W (Fd-3m), +1.5% biaxial strain in the (001) plane by vdW-DF3-opt2 -> density of states within about 0.2 eV of the Fermi level 1.308 states/eV per atom, energy relative to the unstrained cell 2.582 meV/atom, mean in-plane stress, positive in tension 2.203 GPa
H4MnO2Cl2 (No. 12), -1.5% uniaxial deformation along [001] by CHGNet 0.3.0 (machine-learned potential) (remark: not the ground state; doubtful: it relaxed to a cell whose proportions differ from the given one's by over 8%) -> energy relative to the unstrained cell 0.182 meV/atom, uniaxial stress, positive in tension -0.254 GPa